Computed values

| compound | case | functional | remark | result |
|---|---|---|---|---|
| Si dangling bond (backed by three Si) with added O near the interface of SiO2 on Si0.75Ge0.25(001) strained to Si | 0.8 Å into the Si0.75Ge0.25 from interface 2 | HISS | one site in one model; the site was built around H, so may be tight; a lower structure may be missing; the passivant also bonds to other atoms; not checked against measurements | passivation energy ΔE<sub>pass</sub> w.r.t. molecular O<sub>2</sub> at E<sub>F</sub> − E<sub>VBM</sub> = E<sub>g</sub>/2 in Si<sub>0.75</sub>Ge<sub>0.25</sub> (< 0 if exothermic) -3.16 eV; passivation reaction energy (negative if exothermic) from H2O, releasing H2 (Fermi level at mid-gap of Si0.75Ge0.25) -0.40 eV |
| Ge dangling bond backed by Si_2Ge, with added O, in the interface region of SiO<sub>2</sub> on a strain-relaxed Si<sub>0.5</sub>Ge<sub>0.5</sub>(001) substrate | 0.9 Å into the Si0.5Ge0.5 from interface 1 | HISS | one site in one model; the site was built around H, so may be tight; a lower structure may be missing; the passivant also bonds to other atoms; its rebonding leaves an atom further out short of a bond; not checked against measurements | passivation energy ΔE<sub>pass</sub> w.r.t. molecular O<sub>2</sub> at E<sub>F</sub> − E<sub>VBM</sub> = E<sub>g</sub>/2 in Si<sub>0.5</sub>Ge<sub>0.5</sub> (< 0 if exothermic) -3.60 eV; passivation reaction energy (negative if exothermic) from H2O, releasing H2 (Fermi level at mid-gap of Si0.5Ge0.5) -0.84 eV |